β-Ga2Se3 in Cc / CAM-B3LYP / calculated widest gap near the Fermi level 4.637 eV / calculated gap between filled and empty levels 4.637 eV; vs measured: band gap 1.96 eV (β, 300 K, indirect, electroabsorption)
cubic SiC₂N₄ in Pn3̄m, cubic, substitutional Cu impurity at the Si site, on 1 of 4 sublattice sites / DFT (r2SCAN) / calculated widest gap near the Fermi level 4.118 eV / calculated gap between filled and empty levels 0.000 eV